DFT results

[optB88-vdW//rev-vdW-DF2] SiCl2N(CH3)2 adsorbed on Si-terminated TaSi2(10-12) (remark: the same calculation in rev-vdW-DF2 missed its lab check): E_f vs. CH4(g), NH3(g), SiH4(g), HCl(g) and H2(g) = -1.98 eV
[PBEsol] clean (2 × 1) Si(001) surface, band of the Si-Si stretch of SiH3 bonded to Si (one mode per cell) at the reacting site after the step Si2H6(g) → Si2H5* + H* (at the two atoms of one dimer (bare Si and bare C)), slab model with a cell area of 2.4 nm² (remark: not checked against measurements; the product may have lower forms; rough, from few k-points): per-cell infrared absorption intensity summed over x and y in the surface plane = 35 km/mol
[r2SCAN] Cu in Fm-3m, Ru-F pair (Ru on Cu's site and F on Cu's site), 108-site supercell, 4.05 Å apart, on lattice sites 3.57 Å apart, sharing no host neighbours: shortest F-Cu interatomic distance = 2.21 Å, off-center displacement of F = 0.49 Å
[RPBE ΔSCF on r²SCAN+rVV10 geometries] (111) surface of iridium with 25% of its fcc hollows occupied by oxygen in a 2×2 superstructure, surface O atom (bonded to H and Ir, and to Si of the adsorbate; 1.0 Å above the adsorbate-free surface's top heavy atom) beside reacted SiHMe3 (split into C3H9Si (on O) and H (on O)), surface coverage 0.98 nm⁻² (remark: its lab check passed, but had no case like this; other products may be lower): O 1s core-level binding energy relative to EF (calibrated against one experimental peak) = 532.06 eV